Ag₅FCl₄ in I4/mmm, #139 was studied in GFN1-xTB (tight binding) (remark: without LO-TO splitting), where its highest Γ-point phonon frequency equals 266 cm-1.

Ba2FeTaO6 in P4/mmm was studied in TPSS (remark: not the ground state), where its DOS within ~0.2 eV of EF equals 0.230 states/eV per atom, its near-EF spin polarization equals -55.23 % and its largest on-site spin moment equals 3.583 μ_B.

YAlO3 in Pnma (+1% biaxial strain in the (001) plane, other dimensions held) was studied in HLE17, where its computed minimum direct band gap equals 6.336 eV.

Within PBEsol, Al₃GaSbPAs₂ in Imm2, #44 (ordered, space group Imm2, 50% unlike pairs) is found to have a ΔEf of -0.32 eV atom⁻¹.

Within r²SCAN, Al₂AgBa₂O₆ in C2/m, #12 is found to have a DOS within ~0.4 eV of EF of 0.188 states/eV per atom.

Al₃B₃N₅Sb in Cm, #8 was studied in r2SCAN+D3(BJ), where its average of the 3 shortest interatomic distances from the Sb site equals 2.291 Å.

Within PBEsol, SrCdSSe in R3m is found to have a modulus of rigidity (Hill average) of 21.68 GPa, an E_Hill of 58.04 GPa, an elastic stiffness c11 of 90.14 GPa, an elastic stiffness c12 of 50.89 GPa and an elastic stiffness c13 of 42.91 GPa.

Ni₄N₃ in I4/mmm, #139 was studied in SevenNet-l3i5 (machine-learned potential), where its elastic stiffness c44 equals 36.30 GPa, its VRH Poisson's ratio equals 0.408, its longitudinal sound speed in the polycrystalline material equals 6.129 km/s, its transverse acoustic velocity vT in polycrystalline form equals 2.414 km/s and its elastic-constant Debye temperature TD equals 392.3 K.

Within r2SCAN+D3(BJ), C₁₈H₁₂N₂Se₂ in P-1, #2 (remark: doubtful: it relaxed to a cell whose proportions differ from the given one's by over 8%) is found to have a modulus of rigidity (Hill average) of 5.78 GPa, an E_Hill of 15.13 GPa and a VRH Poisson's ratio of 0.308.

Within SCAN, Al₈Cu₂Ni₃Rh₃ in P4/mmm, #123 is found to have a DOS within ~0.4 eV of EF of 0.360 states/eV per atom.

AlHf₄C₂Se in P-6m2, #187 was studied in GAM, where its ΔEf equals -0.44 eV atom⁻¹.

Ga₃Al₃Mn₂ in Cmm2, #35 was studied in r²SCAN, where its total magnetic moment per atom equals 0.52 Bohr magnetons per atom.

BaSrCa₄P₂Bi₂ in P4mm, #99 (ordered, space group P4mm, 100% unlike pairs) was studied in HSE06, where its computed bandgap equals 1.58 eV.

Within r2SCANh, C₆Br₆ in P2₁/c, #14 is found to have a computed minimum direct band gap of 3.528 eV.

BiCdBaNa in F-43m, #216 was studied in MACE-MPA-0 (machine-learned potential), where its incompressibility equals 21 GPa.

Within PBEsol, CaZrO3 in Cmcm is found to have a CBM effective mass of 0.64 m_0.

Within HSE06, CrCoLi₂O₄ in C2/m, #12 (uniaxial [001] strain of +1.5%) is found to have a computed bandgap of 3.74 eV.

SmPt2Zn2 in P4/mmm (+1.6% biaxial strain in the (110) plane, other dimensions held) was studied in HSE06, where its computed bandgap equals 0.00 eV.

Within r²SCAN, Cu₃IrTa₄ in Pmmm, #47 (uniaxial [010] strain of +1.5%) is found to have a unit cell dimension a of 3.831 Å, a lattice constant b of 4.025 Å, a length of lattice vector c of 7.820 Å, a mass per unit volume of 15.24 g/cc, an average nearest-neighbor distance of 2.733 Å and a smallest first-neighbour distance of iridium of 2.752 Å.

Zr4TiC4 in I4/m was studied in AM05 (remark: doubtful: it includes the strain energy of another functional's geometry), where its ΔEf equals -0.80 eV atom⁻¹.

Bi₂AuNi₉ in P4/mmm, #123 was studied in TM, where its total magnetic moment per atom equals 0.11 Bohr magnetons per atom.

Pd₅P in C2/m, #12 was studied in MACE-MPA-0 (machine-learned potential), where its cell volume per atom equals 15.2 Å³/atom.

FeV2S4 in C2/m was studied in LDA, where its DOS within ~0.2 eV of EF equals 0.747 states/eV per atom, its near-EF spin polarization equals -19.35 % and its largest on-site spin moment equals 0.429 μ_B.

iron(III) bromide in R-3, #148 was studied in LDA (remark: not the ground state), where its DOS within ~0.2 eV of EF equals 0.885 states/eV per atom and its near-EF spin polarization equals -12.88 %.

Within mBEEF, AgGdOSe in P4/nmm, #129 (ε_biax = +4.5% in the (001) plane) is found to have a total magnetic moment per atom of 1.75 Bohr magnetons per atom.

Within BEEF-vdW, PbCl2-type cadmium fluoride (ε_biax = +1% in the (010) plane) (remark: doubtful) is found to have a hole eff. mass (directional harmonic avg.) of 5.872 m_0.

Within PBEsol+DMFT, TiZr₃O₈ in P-43m, #215 is found to have a max. long-lived d moment (PM state) of 0.042 μ_B and a maximum instantaneous local moment of a d shell of 1.180 μ_B.

Within GW (G₀W₀@r2SCAN), Zr₂Cu₄Te₅S in Cm, #8 (ε_biax = +4.5% in the (001) plane) is found to have a computed bandgap of 0.74 eV.

GaSF in Amm2, #38 was studied in B3PW91, where its computed bandgap equals 3.79 eV.

Within PBEsol, AlNiCoNb in P4₂/mmc, #131 is found to have a computed bandgap of 0.00 eV.

Within HSE06, A15 Nb3Sn in Pm-3n is found to have a DOS within ~0.2 eV of EF of 0.901 states/eV per atom.

neon in P6₃/mmc, #194 (1.5 GPa) was studied in rVV10, where its modulus of rigidity (Hill average) equals 5.28 GPa, its E_Hill equals 13.94 GPa, its elastic stiffness c11 equals 21.09 GPa, its elastic stiffness c12 equals 9.95 GPa and its elastic stiffness c13 equals 7.90 GPa.